Calculations on the etch step (*N)2(*NH)SiBr + HF(g) → (*N)2SiBrF···*NH2 (HF adding across the Si-N back bond (to *NH)) on NH2/NH-terminated β-Si3N4(0001) (6.0 NH2/nm², 6.0 NH/nm²) (1.50 nm² slab model) with RPBE//r²SCAN+rVV10 (remark: not checked against measurements) yield a reactant adsorption energy (negative if bound) of -0.33 eV.
With RPBE//r²SCAN+rVV10, we obtain for the etch step (*Si)3Si• + SF6(g) → (*Si)3SiF + SF5(g) (the dangling bond taking F from SF6) on slab of Si(111) whose top-layer atoms are each capped with one H (1.15 nm² slab model) (remark: not checked against measurements) a reactant adsorption energy (negative if bound) of 0.10 eV, an overall reaction energy (isolated reactants to isolated products) of -1.76 eV, a relative energy of the adsorbed product state (separated reactants = 0) of -1.75 eV and an energy required to desorb the volatile reaction product of -0.01 eV.
Calculations on the etch step (*O)2SiF2 + H(g) → (*O)SiHF2 + *O• (H• breaking the Si-O back bond, from the Si side; once the site has reacted with 1 HF) on SiO2(101) (α-cristobalite) with a surface hydroxyl density of 4.9 nm⁻² in the form of single silanols (A = 1.63 nm² per surface cell) with HSE06-D3(BJ)//r²SCAN+rVV10 with a ωB97M-V cluster correction (remark: not checked against measurements) yield an adsorption energy before reaction (negative if bound) of -0.01 eV and a reaction energy from the separated reactants to the product of 1.86 eV.
With ωB97M-V//r²SCAN+rVV10, we obtain for the reaction Si-H* + SiMe3(NMe2) → Si-SiMe3* + HNMe2 (ligand exchange on a hydrogen-ended surface) on H/Si0.5Ge0.5(100)-(2×1) with 1 H on every dimer atom (lateral cell area of 1.22 nm²) (remark: not checked against measurements; one random arrangement of the alloy) an adsorption energy before reaction (negative if bound) of -0.53 eV, a reaction energy ΔE, separated reactants → separated products of 0.10 eV, an energy change from separated reactants to products still adsorbed on the surface of -0.25 eV and an energy cost of desorbing the gaseous product from the surface of 0.35 eV.
Calculations on the reaction C2H4(g) → C2H4* (addition to dangling bonds; one C atom bonds to each site) at neighbouring atoms of two dimers in one row (bare Ge and bare Ge) on clean Ge(001)-(2×1) (lateral cell area of 2.56 nm²) with rev-vdW-DF2//r²SCAN+rVV10 (remark: not checked against measurements) yield an adsorption energy before reaction (negative if bound) of -0.57 eV and a reaction energy relative to the separated reactants of -0.88 eV.
With ωB97M-V//r²SCAN+rVV10, we obtain for the reaction AsH3(g) → AsH2* + H* (dissociative adsorption; AsH2 goes to the In atom and H to the P atom) at the two atoms of one dimer (bare In and bare P) on bare InP (001) slab with a mixed-dimer 2×4 reconstruction (lateral cell area of 2.77 nm²) (remark: not checked against measurements) an adsorption energy before reaction (negative if bound) of -0.51 eV and a reaction energy relative to the separated reactants of -1.07 eV.
With rev-vdW-DF2//r²SCAN+rVV10, we obtain for the reaction CBr4(g) → CBr3* + Br* (dissociative adsorption; CBr3 goes to the As atom and Br to the Ga atom) at a threefold atom at the trench's edge and the dimer atom that it bears (bare Ga and bare As) on clean β2(2×4)-reconstructed GaAs(001) (lateral cell area of 2.55 nm²) (remark: not checked against measurements) an adsorption energy before reaction (negative if bound) of -0.70 eV and a reaction energy relative to the separated reactants of -2.23 eV.
With r²SCAN+rVV10, we obtain for the reaction Hf(NEtMe)4 → Hf(NEtMe)3* + NEtMe* (dissociative adsorption) on bare HfO2(-111) in the monoclinic phase (lateral cell area of 1.31 nm²) (remark: not checked against measurements; a more strongly bound state lies off this path) an adsorption energy before reaction (negative if bound) of -3.61 eV.
With RPBE//r²SCAN+rVV10, we obtain for the reaction NH3(g) → NH2* + H* (dissociative adsorption; NH2 goes to the Al atom and H to the N atom) at two top atoms that surface each other across a trough (bare Al and bare N) on AlN(10-10) clean surface (lateral cell area of 1.23 nm²) (remark: not checked against measurements) an adsorption energy before reaction (negative if bound) of -1.37 eV and a reaction energy relative to the separated reactants of -1.51 eV.
With rev-vdW-DF2//r²SCAN+rVV10, we obtain for the ligand transfer O* + Hacnac → O-H* + acnac* (acnac = 4-iminopent-2-en-2-olate), which hands acnac to a top Zn atom (originally bonded to 3 O) on clean (10-10)-oriented slab of wurtzite ZnO (A = 1.34 nm² per surface cell) (remark: not checked against measurements) an adsorption energy before reaction (negative if bound) of -1.56 eV, a reaction energy from the separated reactants to the product of -1.35 eV and a reaction energy (from the separated reactants to the product, in the surface's lowest form found) of -1.87 eV.
Calculations on the reaction SiH4(g) → SiH3* + H* (dissociative adsorption; SiH3 goes to the C atom and H to the Si atom) at two bonded surface atoms (bare Si and bare C) on 4H-SiC(11-20), otherwise H-terminated (lateral cell area of 1.07 nm²) with r²SCAN+rVV10 (remark: not checked against measurements) yield an adsorption energy before reaction (negative if bound) of -0.39 eV and a reaction energy relative to the separated reactants of -2.72 eV.